[ωB97M-V//ωB97X-D3(BJ)] gas-phase ion-pair formation e⁻ + Et2O → OEt⁻ + C2H5⁺ + e⁻, parent molecule: diethyl ether (remark: not checked against measurements): thermochemical threshold energy at 0 K = 9.97 eV
[B2GP-PLYP-D3(BJ)//ωB97X-D3(BJ)] gas-phase dissociative ionization e⁻ + TiH(NHMe)3 → TiH(NHMe)2 + NHMe⁺ (rearranged) + 2 e⁻ (remark: not checked against measurements): thermochemical threshold energy at 0 K = 9.75 eV
[r2SCAN-D4//ωB97X-D3(BJ)] the gas-phase dissociative ionization e⁻ + RuH4 → RuH3⁺ (rearranged) + H + 2 e⁻ (remark: not checked against measurements): thermochemical threshold energy at 0 K = 10.86 eV
[B2GP-PLYP-D3(BJ)//ωB97X-D3(BJ)] gas-phase dissociative ionization e⁻ + SiI(OMe) → Si(OMe)⁺ + I + 2 e⁻ (remark: not checked against measurements): thermochemical threshold energy at 0 K = 9.29 eV
[B2GP-PLYP-D3(BJ)//ωB97X-D3(BJ)] gas-phase dissociative ionization e⁻ + TiF4(thf) → TiF4⁺ + THF + 2 e⁻, thf: tetrahydrofuran (remark: not checked against measurements): thermochemical threshold energy at 0 K = 15.19 eV
[B2GP-PLYP-D3(BJ)//ωB97X-D3(BJ)] the gas-phase ion-pair formation e⁻ + RuH(PF3)3 → RuH(PF3)2⁺ + PF3⁻ + e⁻ (remark: not checked against measurements): thermochemical threshold energy at 0 K = 9.30 eV
[B2GP-PLYP-D3(BJ)//ωB97X-D3(BJ)] the gas-phase ion-pair formation e⁻ + BCl3(NCMe) → BCl2(NCMe)⁺ + Cl⁻ + e⁻, NCMe: acetonitrile (remark: not checked against measurements): thermochemical threshold energy at 0 K = 6.43 eV
[CCSD(T)//ωB97X-D3(BJ)] gas-phase dissociative electron attachment e⁻ + MeCN → CH2CN + H⁻, parent molecule: acetonitrile (remark: not checked against measurements): thermochemical threshold energy at 0 K = 3.37 eV
[PBE0-D3(BJ)//ωB97X-D3(BJ)] the gas-phase dissociative electron attachment e⁻ + IrOF3 → IrF3⁻ + O (remark: not checked against measurements; a ground state's spin is unsure): thermochemical threshold energy at 0 K = 1.03 eV
[CCSD(T)//ωB97X-D3(BJ)] non-resonant production of the fragment ion pair Zn⁺ + NCO⁻ by electron impact on gaseous Zn(NCO) (remark: not checked against measurements): thermochemical threshold energy at 0 K = 7.82 eV
[ωB97M-V//ωB97X-D3(BJ)] gas-phase dissociative electron attachment e⁻ + Se(SiMe3)2 → Se(SiMe3) + SiMe3⁻ (remark: not checked against measurements): thermochemical threshold energy at 0 K = 2.67 eV
[ωB97M-V//ωB97X-D3(BJ)] gas-phase dissociative electron attachment e⁻ + Si(OH)3(OMe) → Si(OH)2(OMe) + OH⁻ (remark: not checked against measurements): thermochemical threshold energy at 0 K = 4.21 eV